Computed values

Si2GeN4 in P2_1/m
functional: PBE0@PBE
calculated largest gap near EF: 5.946 eV
calculated E_gap (HOMO-LUMO): 5.946 eV